Calculations on Ca4Al6O12Te [I-43m] with r2SCAN, harmonic yield a min ω_opt(Γ) (r2SCAN, < 0 if imaginary) of 48 cm⁻¹, a r2SCAN wavenumber of the highest optical mode at Γ excluding the non-analytical term of 914 cm⁻¹, a lowest r2SCAN vibrational frequency among modes that double the unit cell (negative for an imaginary mode) of 23 cm⁻¹, a softest unstable phonon frequency calculated with the r2SCAN functional (negative, or 0 if there is none) of 0 cm⁻¹, a maximum phonon energy ħω_max (r²SCAN) of 929 cm⁻¹ and a mode-averaged phonon frequency ω_avg from the r2SCAN meta-GGA of 414 cm⁻¹.
With r2SCAN, harmonic, we obtain for A15 Nb₃Si a min ω_opt(Γ) (r2SCAN, < 0 if imaginary) of 22 cm⁻¹, a r2SCAN wavenumber of the highest optical mode at Γ excluding the non-analytical term of 266 cm⁻¹, a lowest r2SCAN vibrational frequency among modes that double the unit cell (negative for an imaginary mode) of 82 cm⁻¹, a softest unstable phonon frequency calculated with the r2SCAN functional (negative, or 0 if there is none) of 0 cm⁻¹, a maximum phonon energy ħω_max (r²SCAN) of 285 cm⁻¹ and a mode-averaged phonon frequency ω_avg from the r2SCAN meta-GGA of 173 cm⁻¹.
With r2SCAN, harmonic, we obtain for CuAg [P4/nmm, #129] a min ω_opt(Γ) (r2SCAN, < 0 if imaginary) of 38 cm⁻¹, a r2SCAN wavenumber of the highest optical mode at Γ excluding the non-analytical term of 241 cm⁻¹, a lowest r2SCAN vibrational frequency among modes that double the unit cell (negative for an imaginary mode) of 14 cm⁻¹, a softest unstable phonon frequency calculated with the r2SCAN functional (negative, or 0 if there is none) of 0 cm⁻¹, a maximum phonon energy ħω_max (r²SCAN) of 250 cm⁻¹ and a mode-averaged phonon frequency ω_avg from the r2SCAN meta-GGA of 136 cm⁻¹.
With r2SCAN, harmonic, we obtain for CoRu₃ [P6₃/mmc, #194] a min ω_opt(Γ) (r2SCAN, < 0 if imaginary) of 124 cm⁻¹, a r2SCAN wavenumber of the highest optical mode at Γ excluding the non-analytical term of 269 cm⁻¹, a lowest r2SCAN vibrational frequency among modes that double the unit cell (negative for an imaginary mode) of 104 cm⁻¹, a softest unstable phonon frequency calculated with the r2SCAN functional (negative, or 0 if there is none) of 0 cm⁻¹, a maximum phonon energy ħω_max (r²SCAN) of 290 cm⁻¹ and a mode-averaged phonon frequency ω_avg from the r2SCAN meta-GGA of 196 cm⁻¹.
With r2SCAN, harmonic, we obtain for SrPdAl₆ [P4/mmm, #123] a min ω_opt(Γ) (r2SCAN, < 0 if imaginary) of 101 cm⁻¹, a r2SCAN wavenumber of the highest optical mode at Γ excluding the non-analytical term of 391 cm⁻¹, a lowest r2SCAN vibrational frequency among modes that double the unit cell (negative for an imaginary mode) of 65 cm⁻¹, a softest unstable phonon frequency calculated with the r2SCAN functional (negative, or 0 if there is none) of 0 cm⁻¹, a maximum phonon energy ħω_max (r²SCAN) of 392 cm⁻¹ and a mode-averaged phonon frequency ω_avg from the r2SCAN meta-GGA of 214 cm⁻¹.
With r2SCAN, harmonic, we obtain for Sc₄GeTe₃ [Cmmm, #65] a min ω_opt(Γ) (r2SCAN, < 0 if imaginary) of 70 cm⁻¹, a r2SCAN wavenumber of the highest optical mode at Γ excluding the non-analytical term of 234 cm⁻¹, a lowest r2SCAN vibrational frequency among modes that double the unit cell (negative for an imaginary mode) of 50 cm⁻¹, a softest unstable phonon frequency calculated with the r2SCAN functional (negative, or 0 if there is none) of 0 cm⁻¹, a maximum phonon energy ħω_max (r²SCAN) of 236 cm⁻¹ and a mode-averaged phonon frequency ω_avg from the r2SCAN meta-GGA of 149 cm⁻¹.
Calculations on Hf₂IrN₂ [I4/mmm, #139] with r2SCAN, harmonic yield a min ω_opt(Γ) (r2SCAN, < 0 if imaginary) of 110 cm⁻¹, a r2SCAN wavenumber of the highest optical mode at Γ excluding the non-analytical term of 704 cm⁻¹, a lowest r2SCAN vibrational frequency among modes that double the unit cell (negative for an imaginary mode) of 71 cm⁻¹, a softest unstable phonon frequency calculated with the r2SCAN functional (negative, or 0 if there is none) of 0 cm⁻¹, a maximum phonon energy ħω_max (r²SCAN) of 704 cm⁻¹ and a mode-averaged phonon frequency ω_avg from the r2SCAN meta-GGA of 301 cm⁻¹.
Calculations on α-ZrSi with r2SCAN, harmonic yield a min ω_opt(Γ) (r2SCAN, < 0 if imaginary) of 152 cm⁻¹, a r2SCAN wavenumber of the highest optical mode at Γ excluding the non-analytical term of 396 cm⁻¹, a lowest r2SCAN vibrational frequency among modes that double the unit cell (negative for an imaginary mode) of 96 cm⁻¹, a softest unstable phonon frequency calculated with the r2SCAN functional (negative, or 0 if there is none) of 0 cm⁻¹, a maximum phonon energy ħω_max (r²SCAN) of 404 cm⁻¹ and a mode-averaged phonon frequency ω_avg from the r2SCAN meta-GGA of 253 cm⁻¹.